Computed values

compound, space group, functional, remark, alloy formation energy referenced to the P63/mmc phases of zinc and silver [meV atom⁻¹]
ZnAg3, P63/mmc, PBEsol, doubtful: the cell and its end members may not have kept one structure, -38.93